the trigonal CaZn$_2$As$_2$(11$\bar{2}$0) surface in P$\bar{3}$m1, #164 (thickness t = 8.4 Å) was studied in PET-OMAD-S (machine-learned potential), where its surface energy γ equals 0.71 J/m^2.
the tetragonal TiNbRu$_2$(110) surface in P4/mmm, #123 (thickness t = 4.3 Å) was studied in PET-OMat-S (machine-learned potential), where its surface energy γ equals 2.17 J/m^2.
Within rigid-ion Morse (force field), the (100) surface of θ-Al2O3 in C2/m (5.8 Å film) is found to have a surface energy γ of 1.70 J/m^2. Experiment gives Al2O3 (phase not stated) a mean surface energy of 0.905 J/m² (face).
the tetragonal ordered Zn$_{0.5}$Cd$_{0.5}$Te(110) surface in I$\bar{4}$2d, #122 (thickness t = 8.9 Å) was studied in DFT (PBEsol), where its surface energy γ equals 0.30 J/m^2.
the monoclinic YAl$_4$N$_5$(100) surface in C2/m, #12 (thickness t = 13.0 Å) was studied in PET-OMat-S (machine-learned potential), where its surface energy γ equals 2.18 J/m^2.
Within PBE+D3, the (110) surface of rock-salt BaSe in Fm-3m (9.4 Å film) (remark: doubtful: it includes the strain energy of another functional's geometry) is found to have a surface energy γ of 0.68 J/m^2.
The (010) surface of BaSe2 in C2/c (9.6 Å film) was studied in DFT-LDA, where its surface energy γ equals 0.68 J/m^2.
The (100) surface of CuBiOTe in P4/nmm (10.0 Å film) was studied in PBE+D3(BJ) (remark: doubtful: it includes the strain energy of another functional's geometry), where its surface energy γ equals 0.71 J/m^2.
Within DFT (PBEsol), the δ2-MoN(10$\bar{1}$0) surface (thickness t = 7.5 Å) is found to have a surface energy γ of 1.72 J/m^2.
Within PBE+D3(BJ), the orthorhombic AgCuO$_4$(110) surface in Imma, #74 (thickness t = 4.1 Å) (remark: doubtful: it includes the strain energy of another functional's geometry) is found to have a surface energy γ of 0.24 J/m^2.
Within PW91, the orthorhombic InSb(010) surface in Pmmn, #59 (thickness t = 17.5 Å) (remark: doubtful: it includes the strain energy of another functional's geometry) is found to have a surface energy γ of 0.27 J/m^2.
The (11-20) surface of delafossite AgInO2 in R-3m (8.2 Å film) was studied in LAK (remark: doubtful: it includes the strain energy of another functional's geometry), where its surface energy γ equals 1.07 J/m^2.
Within revPBE, the (100) surface of AgAuSn in I4mm (5.5 Å film) (remark: doubtful: it includes the strain energy of another functional's geometry) is found to have a surface energy γ of 0.68 J/m^2.
Within DFT (PBE), the (110) surface of KNaGeF6 in F-43m (11.7 Å film) is found to have a surface energy γ of 0.29 J/m^2.
Within MACE-MPA-0 (machine-learned potential), the trigonal CSi$_3$(11$\bar{2}$0) surface in P3m1, #156 (thickness t = 8.4 Å) is found to have a surface energy γ of 0.85 J/m^2.
Within DFT (PBEsol), the tetragonal TiVO$_4$(100) surface in P$\bar{4}$2$_1$m, #113 (thickness t = 4.6 Å) is found to have a surface energy γ of 0.82 J/m^2.
the monoclinic ordered Cd$_{0.75}$Zn$_{0.25}$Te(010) surface in Cm, #8 (thickness t = 6.8 Å) was studied in SevenNet-l3i5+D3(BJ) (machine-learned potential), where its surface energy γ equals 0.34 J/m^2.
Within DFT (PBEsol), the (001) surface of TiW in P21/m (20.5 Å film) is found to have a surface energy γ of 2.52 J/m^2.
the orthorhombic Cd$_2$ZnSeTe$_2$(010) surface in Imm2, #44 (thickness t = 8.7 Å) was studied in DFT (PBE) (remark: doubtful: it includes the strain energy of another functional's geometry), where its surface energy γ equals 0.27 J/m^2.
Within r2SCAN+rVV10, the tetragonal GaBP$_2$(100) surface in P$\bar{4}$m2, #115 (thickness t = 8.8 Å) (remark: doubtful: it includes the strain energy of another functional's geometry) is found to have a surface energy γ of 1.23 J/m^2.
Within DFT (r2SCAN), the (11-20) surface of Mg2Zn2S3Se in P3m1 (9.9 Å film) is found to have a surface energy γ of 0.54 J/m^2.
Within DFT (PBEsol), the tetragonal WO$_3$(100) surface in P4/ncc, #130 (thickness t = 7.9 Å) is found to have a surface energy γ of 0.97 J/m^2.
Within PBE+D3(BJ), the tetragonal LiAg$_2$Cd(110) surface in P4/mmm, #123 (thickness t = 9.1 Å) (remark: doubtful: it includes the strain energy of another functional's geometry) is found to have a surface energy γ of 1.11 J/m^2.
the Au(111) surface (thickness t = 7.1 Å) was studied in r2SCAN+D3(BJ) (remark: doubtful: it includes the strain energy of another functional's geometry), where its surface energy γ equals 1.28 J/m^2. When Au (Fm-3m) is measured, the mean surface energy is 1.41 J/m² (at melting point, in vacuum, zero creep).